Computed values

When a Si dangling bond (backed by three C) with added F (charge +1; spin moment 1 μB; at the interface; nearest its centre are F at 0.8 Å, Si at 0.8 Å and C at 2.2 Å) in a stack of SiO2 on 4H-SiC(11-20) is calculated with PBEsol on HSE06 geometries (remark: atoms' shifts narrowly missed their lab check; one small model of the interface; includes a wider rearrangement of the stack), the defect-induced O 1s XPS binding energy shift in the initial-state approximation for the one atom of the higher-valued of 2 types located 3.3 Å from the center of the defect is 0.87 eV, the defect-induced initial-state C 1s core-level shift for one atom 3.4 Å from the defect center is 0.31 eV, the defect-induced initial-state Si 2p core-level shift for one atom 3.4 Å from the defect center is 0.81 eV, the defect-induced initial-state Si 2p core-level shift for one atom 3.7 Å from the defect center is 0.58 eV, the initial-state Si 2p core-level shift (CLS) in binding energy due to the defect for a single atom at 3.8 Å from its centre (lower in value of 2 inequivalent sites there) is 0.09 eV and the defect-induced Si 2p XPS binding energy shift in the initial-state approximation for the one atom of the higher-valued of 2 types located 3.8 Å from the center of the defect is 0.54 eV.
When interstitial H (charge +1; 2.1 Å into the amorphous SiO2 from the interface; nearest its centre are H at 0.0 Å, O at 1.0 Å and Si at 2.3 Å) in a stack of amorphous HfO2/amorphous SiO2 heterostructure is calculated with PBEsol on HSE06 geometries (remark: atoms' shifts narrowly missed their lab check; one small model of the interface), the defect-induced initial-state O 1s core-level shift for one atom 3.0 Å from the defect center is 0.38 eV, the defect-induced initial-state O 1s core-level shift for one atom 3.1 Å from the defect center is 0.36 eV, the initial-state O 1s binding-energy shift caused by the defect (one atom 3.3 Å from the defect's centre, the 4th highest in value of 4 sorts there) is 0.32 eV, the defect-induced O 1s BE shift without final-state effects (one atom 3.3 Å from the defect center, 3rd highest signed value of the 4 site types there) is 0.42 eV, the defect-induced O 1s core-level binding energy shift (initial-state approximation, single atom at 3.3 Å from the defect centre, 2nd highest in value of 4 groups there) is 0.51 eV and the change in O 1s binding energy on introducing the defect (initial-state model, single-atom value, highest among 4 kinds of site 3.3 Å from the defect centre) is 0.61 eV.
We ran PBEsol on HSE06 geometries on a Si dangling bond (backed by three Si, a model of the Pb1 centre) (charge 0; spin moment 1 μB; 0.7 Å into the Si from the interface; nearest its centre are Si at 0.0 Å, Si at 2.3 Å and Si at 2.3 Å) in a stack of SiO2 on Si(001) (remark: atoms' shifts narrowly missed their lab check; one small model of the interface) and found that its defect-induced initial-state O 1s core-level shift for one atom 3.6 Å from the defect center is -0.02 eV, its defect-induced initial-state Si 2p core-level shift for one atom 3.6 Å from the defect center is 0.04 eV, its initial-state ΔBE(O 1s) due to the defect (avg. of 2 atoms, 3.7 Å from defect center) is -0.01 eV, its defect-induced initial-state Si 2p core-level shift for one atom 3.9 Å from the defect center is -0.01 eV, its initial-state ΔBE(Si 2p) due to the defect (avg. of 3 atoms, 4.0 Å from defect center) is 0.01 eV and its defect-induced initial-state Si 2p core-level shift for one atom 4.1 Å from the defect center is 0.01 eV.
When La on Hf's site (2.9 Å into the amorphous HfO2 from the electrode's outer plane; nearest its centre are La at 0.0 Å, O at 2.3 Å and O at 2.3 Å) in a stack of a-HfO2 between two TiN(001) contacts (5.2 extra O/nm²) is calculated with PBEsol on r²SCAN geometries (remark: atoms' shifts narrowly missed their lab check; one small model of the interface; the stack has a lower, rebuilt form; includes a wider rearrangement of the stack; atoms move off their sites), the initial-state O 1s core-level shift (CLS) in binding energy due to the defect for a single atom at 2.3 Å from its centre (lower in value of 2 inequivalent sites there) is -0.43 eV, the defect-induced O 1s XPS binding energy shift in the initial-state approximation for the one atom of the higher-valued of 2 types located 2.3 Å from the center of the defect is -0.37 eV, the initial-state O 1s core-level shift (CLS) in binding energy due to the defect for a single atom at 2.4 Å from its centre (lower in value of 2 inequivalent sites there) is -0.16 eV, the defect-induced O 1s XPS binding energy shift in the initial-state approximation for the one atom of the higher-valued of 2 types located 2.4 Å from the center of the defect is -0.03 eV, the defect-induced initial-state O 1s core-level shift for one atom 2.5 Å from the defect center is -0.16 eV and the initial-state O 1s core-level shift (CLS) in binding energy due to the defect for a single atom at 2.6 Å from its centre (lower in value of 2 inequivalent sites there) is -0.27 eV.